Computed values

| Formula | Space group | Functional | Calculated direct band gap [eV] |
|---|---|---|---|
| BaCN2 | No. 166 | GW (G0W0 from r²SCAN) | 5.774 |
| HgSiF6 | No. 148 | HSE06 hybrid DFT | 5.560 |